DFT results

tetragonal Bi2SnZn [I-42d], (110) facet, film thickness 9.1 Å
functional: HSE12s
calculated energy gap: 0.23 eV

Rh3Ni5 [I-4m2], neutral Ni vacancy (next to 6 Ni and 6 Rh), 32-atom cell
functional: r²SCAN
electronic density of states near the Fermi level (within about 0.4 eV): 1.099 states/eV per atom
spin polarisation near the Fermi level: -46.87 %
cell spin magnetic moment: 28.98 μB
maximum atom-resolved spin moment: 1.028 μB

orthorhombic CN3V2W2 [Fmm2], Vac_W^0, 24-atom simulation cell
functional: GGA-PBEsol
electronic density of states near the Fermi level (within about 0.4 eV): 0.336 states/eV per atom
spin polarisation near the Fermi level: 2.13 %
cell spin magnetic moment: 0.363 μB
maximum atom-resolved spin moment: 0.111 μB

monoclinic Pb7SSe5Te [Cm], V_Se^0 (site 2 of 5), 42-atom host supercell, chemical potentials taken from the elemental phases
functional: HSE
remark: doubtful: it includes the strain energy of another functional's geometry
E_f: 2.43 eV

tetragonal Ag3GaPd4 [I4/mmm], (100) facet, film thickness 10.4 Å
functional: HSE
remark: doubtful: it includes the strain energy of another functional's geometry
surface energy σ: 1.06 J/m^2

Pb5CdSe3Te3 [P3m1]
functional: HSE
calculated width of the largest electronic gap close to EF: 0.977 eV
calculated gap between the highest occupied and lowest unoccupied levels: 0.977 eV

hexagonal Al3Ga2SnSr5 [P-6m2], V_Al^0, 33-atom host supercell, chemical potentials taken from the elemental phases
functional: r²SCAN
E_f: 1.64 eV

EuS2 [Immm]
functional: r²SCAN
electronic density of states near the Fermi level (within about 0.4 eV): 1.097 states/eV per atom
spin polarisation near the Fermi level: 94.79 %
maximum atom-resolved spin moment: 6.159 μB

hexagonal Ge2IrMg4Pd [P-6m2], V_Pd^0, 32-atom simulation cell
functional: vdW-DF3-opt2
electronic density of states near the Fermi level (within about 0.4 eV): 0.238 states/eV per atom

SrHF [P4/nmm], (101) surface, 13.3 Å film
functional: MS0
surface energy σ: 0.36 J/m^2

cubic IrMgRhTi [F-43m], Ir_Mg^0, 32-atom host supercell, chemical potentials taken from the elemental phases
functional: r2SCAN+SOC
remark: doubtful: it includes the strain energy of another functional's geometry
E_f: 2.42 eV

tetragonal Co2InNb2 [P4/mbm], (100) facet, film thickness 14.0 Å
functional: GGA-PBEsol
surface energy σ: 2.37 J/m^2